the gas-phase dissociative electron attachment e⁻ + WO2F2 → WOF2 + O⁻ by ωB97M-V//ωB97X-D3(BJ) (remark: not checked against measurements) -> thermochemical threshold energy at 0 K 5.38 eV